SrCuBi2 (P4/nmm, #129)
functional: r2SCAN+rVV10
product of resistivity and electron mean free path along the least favourable axis: 53.0 ×10⁻¹⁶ Ω m²

CoGa3 (Cmcm, #63)
functional: DFT-r2SCAN
product of resistivity and electron mean free path along the least favourable axis: 54.5 ×10⁻¹⁶ Ω m²

Nb2MoPd (P4/mmm, #123)
functional: DFT-r2SCAN
product of resistivity and electron mean free path along the least favourable axis: 9.16 ×10⁻¹⁶ Ω m²

BaNi2InSn (P4/nmm, #129)
functional: DFT-r2SCAN
product of resistivity and electron mean free path along the least favourable axis: 25.7 ×10⁻¹⁶ Ω m²